Calculated properties

Calculations on an In atom (bonded to 6 O and 1 H; to 6 O without the defect; 2.05 Å from the defect) at an O vacancy holding one H (charge +1; as H on metal; the missing O was bonded to 4 In; nearest metals In at 2.1 Å, In at 2.2 Å, In at 2.3 Å, In at 2.6 Å and In at 3.5 Å) in amorphous In-Ga-Zn oxide (In:Ga:Zn = 10:1:1) with LAK on r²SCAN geometries (remark: such values missed their lab check, which had only other elements; a learned potential made the glass) yield a quadrupole coupling C_Q of ¹¹⁵In of -218 MHz. Calculations on the reaction Si-H* + Ru(C6H6)(chd) → Si-Ru(C6H6)(chd·H)* (Ru(C6H6)(chd) = (benzene)(1,3-cyclohexadiene)ruthenium) on Si(100) (2×1) reconstructed surface with every dimer atom capped by one H (at a gas pressure of 10 Pa, in a 1.18 nm² simulation cell) with transition-state theory on rev-vdW-DF2//r²SCAN+rVV10 (remark: this method missed its lab check on sticking probabilities; a lower path may exist; with estimated vibrations) yield a Arrhenius activation energy of the reaction from the adsorbed state (250 °C) of 1.35 eV, a log10 of the rate constant of the reaction from the adsorbed state in s⁻¹ (250 °C) of -0.6, a log10 of the reverse rate constant in s⁻¹ (250 °C) of 1.7 and a log10 of the forward rate per site in s⁻¹, ignoring the reverse reaction (250 °C) of -9.4. Calculations on the Zn–Re pair (neutral atoms, isolated) (lowest-energy spin-unrestricted solution found) with scalar-relativistic r²SCAN yield a net number of unpaired spins (2.4 Å apart) of 5 and a net number of unpaired spins (2.6 Å apart) of 5. With optB88-vdW//r²SCAN+rVV10, we obtain for the reaction Mo(PhEt)2 → Mo(PhEt)* + PhEt* (Mo(PhEt)2 = bis(ethylbenzene)molybdenum) at a full inhibitor layer of butanethiol (bound by BuSH → C4H9S* + ½ H2; 5.9 per nm²), less one molecule per cell, on Mo (110), bare (1.54 nm² surface unit cell) (remark: not checked against measurements; from a constrained structure, not a true saddle; the inhibitors move aside, over an unknown barrier) an activation barrier (from the adsorbed state) of 8.88 eV. With ωB97M-V//ωB97X-D3(BJ), we obtain for the gas-phase ion-pair formation e⁻ + SbH2(SiMe3) → SbH(SiMe3)⁺ (rearranged) + H⁻ + e⁻ (remark: not checked against measurements) a thermochemical threshold energy at 0 K of 9.53 eV. With LDA, we obtain for zinc blende AlN with Er on 41.7% of the cation sites (stress-free, one quasi-random Al28Er20N48 cell) (remark: not checked against measurements) an energy relative to the wurtzite phase of 100.4 meV per formula unit. With r²SCAN+rVV10, we obtain for a (0001)-cut slab of B4 (wurtzite, P63mc) AlN with 4 cationic layers and vacuum on both sides (bare, faces named by its polarization as cut) (remark: not checked against measurements; the film left that phase as it relaxed, and what it became depends on the search) a mean bond length in cation layer 1 (counted from the polarization's positive face) of 1.811 Å, a mean bond length in cation layer 2 (counted from the polarization's positive face) of 1.815 Å, a mean bond length in cation layer 3 (counted from the polarization's positive face) of 1.815 Å and a mean bond length in cation layer 4 (counted from the polarization's positive face) of 1.811 Å. With r²SCAN ΔSCF, we obtain for a Ga atom (with a share of the trapped electrons; neighbours O at 1.85, 1.88 and 1.90 Å; nearest metal In at 2.62 Å; 1.63 Å from the defect) at an O vacancy (charge 0; the missing O was bonded to 1 In, 1 Ga and 1 Zn; nearest metals In at 1.6 Å, Ga at 1.6 Å, Zn at 2.7 Å, Zn at 3.1 Å and Ga at 3.4 Å) in non-crystalline InGaZnO4 (remark: not checked against measurements; a learned potential made the glass) a core-level Ga 2p binding-energy shift (relative to its element's mean in the defect-free film) of -0.68 eV. With LAK on r²SCAN geometries, we obtain for an O atom (bonded to 2 In and 1 Ga at 1.81 to 2.19 Å) in amorphous In-Ga mixed oxide with a molar In-to-Ga ratio of 3:1 (pristine, quenched model 2) (remark: such values missed their lab check; a learned potential made the glass) a quadrupole coupling C_Q of ¹⁷O of 5.00 MHz. With r2SCAN, we obtain for one carbon atom introduced into the amorphous TiSi structure (in one cell, at the most stable site, with nearby atoms Si 1.88, Ti 2.04, Ti 2.12, Ti 2.14, Ti 2.20, Ti 2.35 Å away) (remark: a learned potential made the glass) a Bader charge of C of -2.18 e, a rough partial volume of C of 5.2 Å³ and a largest displacement of a host atom (one of Ti) of 0.27 Å. Calculations on Sb_In at the (111) intrinsic stacking fault in indium monophosphide (No. 216) (q = 0) with HSE06 on r²SCAN geometries (VASP) (remark: not checked against measurements) yield a segregation energy (on the site nearest the fault plane, negative if bound) of -0.097 eV. Calculations on an O atom (bonded to 3 In at 2.07 to 2.16 Å) in amorphous In-Zn mixed oxide with a molar In-to-Zn ratio of 5:1 (pristine, quenched model 2) with HSE06 on r²SCAN geometries (remark: such values missed their lab check; a learned potential made the glass) yield a quadrupole coupling C_Q of ¹⁷O of 6.39 MHz.